Computed values

PBE predicts that a neutral F interstitial defect in Ga₂ScN₃ (gallium scandium nitride) (space group P6₃mc) (48-atom cell) (remark: doubtful: the moment doesn't fit the electron count, so bands are partly filled on this k-mesh) has a net spin moment of the cell of 0.536 μB and a largest spin moment on one atom of 0.049 μB.
rSCAN gives a neutral Co vacancy in O3-NaCoO2 (space group R-3m) (28-atom cell) (remark: doubtful: the moment doesn't fit the electron count, so bands are partly filled on this k-mesh) a net spin moment of the cell of 17.69 μB and a largest spin moment on one atom of 2.321 μB.
PBEsol+D3 gives a neutral N monovacancy (site 4 of 4) in MgZnSi₂N₄ (space group Pc) (32-atom cell) a net spin moment of the cell of 1 μB and a largest spin moment on one atom of 0.160 μB.
r2SCAN+D3(BJ)-ATM gives a neutral In monovacancy (site 1 of 2) in ordered In₀.₄Ga₀.₆Sb (space group P1) (30-atom cell) (remark: doubtful: the moment doesn't fit the electron count, so bands are partly filled on this k-mesh) a net spin moment of the cell of 0.778 μB and a largest spin moment on one atom of 0.093 μB.
PBEsol predicts that Fe on the Ti site (site 2 of 2) in orthorhombic La₂Ti₂O₇ (space group Cmc2₁) (1 in 8) has a net spin moment of the cell of 4 μB and a largest spin moment on one atom of 2.744 μB.
vdW-DF predicts that Bi on the Sn site in CaLa₂SnO₆ (calcium lanthanum tin oxide) (space group R3̄) (1 in 4) has a net spin moment of the cell of 0.925 μB and a largest spin moment on one atom of 0.160 μB.
PBEsol predicts that V substituting for Ti in TiGeO4 (space group C2/c) (1 in 4) (remark: doubtful: it relaxed to a cell whose proportions differ from the given one's by over 8%) has a net spin moment of the cell of 1 μB and a largest spin moment on one atom of 0.960 μB.
PBEsol predicts that Mn substituting for Ag in Na4Ag4SeSTe2 (space group I4mm) (1 in 8) (remark: doubtful: the moment doesn't fit the electron count, so bands are partly filled on this k-mesh) has a net spin moment of the cell of 4.74 μB and a largest spin moment on one atom of 3.920 μB.